## MoSCl [#2]
mBJ results
calculated difference between the lowest direct gap and the fundamental band gap in mBJ: 0.41 eV

## matlockite-type SrClF [#129]
mBJ results
calculated difference between the lowest direct gap and the fundamental band gap in mBJ: 0.00 eV

## CsMoTc2As3 [P21/m]
mBJ results
calculated difference between the lowest direct gap and the fundamental band gap in mBJ: 0.14 eV

## CsBaTa2S6 [#5]
mBJ results
calculated difference between the lowest direct gap and the fundamental band gap in mBJ: 0.53 eV

## OsRhSb5Se [P1]
mBJ results
calculated difference between the lowest direct gap and the fundamental band gap in mBJ: 0.14 eV

## KTlTe2 [#140]
mBJ results
calculated difference between the lowest direct gap and the fundamental band gap in mBJ: 0.29 eV

## K2NiP2 [#63]
mBJ results
calculated difference between the lowest direct gap and the fundamental band gap in mBJ: 0.06 eV

## Hg3Te2At2 [#199]
mBJ results
calculated difference between the lowest direct gap and the fundamental band gap in mBJ: 0.05 eV

## Zr2OSe3 [#164]
mBJ results
calculated difference between the lowest direct gap and the fundamental band gap in mBJ: 0.63 eV

## NaSbS2 [#7]
mBJ results
calculated difference between the lowest direct gap and the fundamental band gap in mBJ: 0.03 eV

## ZrRhAs [#216]
mBJ results
calculated difference between the lowest direct gap and the fundamental band gap in mBJ: 0.38 eV

## K2AuBi [#63]
mBJ results
calculated difference between the lowest direct gap and the fundamental band gap in mBJ: 0.06 eV

## HfZrI6 [P-62m]
mBJ results
calculated difference between the lowest direct gap and the fundamental band gap in mBJ: 0.00 eV

## PbCd2O4 [#55]
mBJ results
calculated difference between the lowest direct gap and the fundamental band gap in mBJ: 0.10 eV

## CsLuCd2Te4 [#156]
mBJ results
calculated difference between the lowest direct gap and the fundamental band gap in mBJ: 0.02 eV

## LiZnP [#216]
mBJ results
calculated difference between the lowest direct gap and the fundamental band gap in mBJ: 0.50 eV